Computed values

r2SCAN+rVV10 run on one CO2 molecule on free-standing monolayer h-BN with a triangular nine-atom hole (six B and three N) whose 9 rim atoms each carry one H, at the transition state for passing through finished: frozen-sheet ν̃_harm of the highest guest mode = 2408 cm-1, ω_harm of the guest (2nd highest mode, fixed sheet) = 1348 cm-1, wavenumber of the guest's 3rd highest vibration in the harmonic approximation (sheet immobilized) = 643 cm-1, harmonic frequency of the guest's 4th highest mode (frozen sheet) = 616 cm-1